Simulation summary

BEEF-vdW gives the (100) surface plane of SnGe₃ [C2, monoclinic] (10.4 Å film with H-terminated surfaces) (remark: doubtful: it includes the strain energy of another functional's geometry) a surface formation energy with respect to the bulk and H₂ molecules of 0.479 J/m².